Computed values

Crystal, Symmetry, Theory, Remark, Enthalpy of mixing ΔH_mix from the P6/mmm end members HfB2 and HfC2 [meV/atom]
Hf2B3C, Imm2, mBEEF, doubtful: it includes the strain energy of another functional's geometry, 78.06